Simulation summary

U2S3OCl4 (R3m, no. 160) | rVV10 | average volume per atom: 26 Å³/atom
NbS (P3m1, no. 156), cobalt substituting for niobium, 1 in 18 | r²SCAN | substitution energy E_sub: 1.2 eV
Pd3Ni7 (C2/m, no. 12) | HSE06 (remark: doubtful: the cells may be in different spin or electronic states, so their differences needn't come from the stated change) | average DOS within approximately ±0.2 eV of the Fermi level: 0.273 states/eV per atom | spin polarisation near the Fermi level: -29.16 % | highest spin magnetic moment among all atomic sites: 1.016 Bohr magnetons
Ti3Se5 (P-1), P substituting for Se (site 3 of 5), 1 in 20 | r²SCAN | lattice constant a: 6.227 Å | unit cell dimension b: 7.012 Å | unit-cell edge length c: 8.666 Å | mean dopant–neighbour distance over the 4 closest atoms: 2.470 Å | relative change in volume per atom: -0.501 %
MgPb2S3 (Immm, no. 71) | PBEsol | calculated largest eigenvalue gap in the neighborhood of the Fermi level: 0.564 eV | calculated energy of the lowest unoccupied state relative to the highest occupied state: 0.564 eV
Ga2GeSe (I-42d, no. 122), (110) surface, 4.0 Å film | HSE06 | calculated band-gap energy: 2.0 eV
BaAu2AlSn (P4/nmm), neutral Sn vacancy, 30-atom cell, from the pure elements | PBEsol (remark: doubtful: it relaxed to a cell whose proportions differ from the given one's by over 8%) | defect formation enthalpy ΔH_f: 1.1 eV
CaGe3 (I4/mmm), (101) surface, 12.6 Å film | HSE06 | average DOS within approximately ±0.2 eV of the Fermi level: 0.337 states/eV per atom
CrNi7 (P4/mmm, no. 123), neutral nickel vacancy defect (site 2 of 3), 32-atom cell | PBEsol (remark: doubtful) | spin polarisation near the Fermi level: -30.79 %
Ti2AlC MAX phase (P63/mmc), Sc substituting for Ti, 6.25% Sc | r²SCAN | lattice constant a: 3.068 Å | unit-cell edge length c: 13.79 Å | mean dopant–neighbour distance over the 3 closest atoms: 2.230 Å | relative change in volume per atom: 1.417 %
Ni4CuIn (F-43m, no. 216), neutral interstitial hydrogen, 24-atom cell, from the pure elements | BLYP (remark: not the ground state; doubtful: it includes the strain energy of another functional's geometry) | defect formation enthalpy ΔH_f: 0.4 eV
Mo2O2I7Cl (P1, no. 1) | rev-vdW-DF2 | ΔH_f: -0.9 eV/atom
Sr3BSbO3 (P63/mmc), Sn substituting for Sb, 1 in 6 | r²SCAN | substitution energy E_sub: 2.3 eV
Fe3Pt4PdNi4 (Pm, no. 6), neutral palladium-on-iron antisite defect (next to 6 Ni, 2 Pd and 4 Pt), 24-atom cell, from the pure elements | HSE06 (remark: doubtful: it includes the strain energy of another functional's geometry) | defect formation enthalpy ΔH_f: 1.1 eV
Pt4NiAu (P4/mmm, no. 123) | r²SCAN | ΔH_f: 0.0 eV/atom
KGa3 (F222), Ge substituting for Ga (4-fold site), 1 in 18 | PBEsol | substitution energy E_sub: 0.5 eV